Simulation summary

compound & case & functional & remark & log10 of the first-order rate constant for reaction of the adsorbed species, in s⁻¹, at 250 °C \\
\hline
bare amorphous HfO2 substrate & reaction [C6H5N]H* + Hf(NMe2)4 → [C6H5N]Hf(NMe2)3* + HNMe2 (Hf(NMe2)4 = tetrakis(dimethylamido)hafnium) at a full inhibitor layer of aniline (bound by aniline → C6H6N* + H*; 1.7 per nm²), less one molecule per cell,, 1.19 nm² supercell, gas pressure 10 Pa & transition-state theory on rev-vdW-DF2//r2SCAN+rVV10 & not checked against measurements; one patch of a glass that a learned potential made; the reference layer relaxed to a lower form; with estimated vibrations & 2.0 \\